Simulation summary

- diamond cubic Si, B on a lattice site complexed with a Mn interstitial defect (B_{Si}–Mn_{i}), charge 0, spin 2, about Cs symmetry, nucleus: Si with 4 Si at 2.35 to 2.42 Å and 1 Mn at 2.81 Å, 2.81 Å from the atom with the most spin, mean of 2 alike: hybrid DFT (HSE06) (remark: the isotropic part lacks core polarization) ²⁹Si isotropic hyperfine coupling constant -4.81 MHz, b(²⁹Si) (A∥ = a + 2b) 0.49 MHz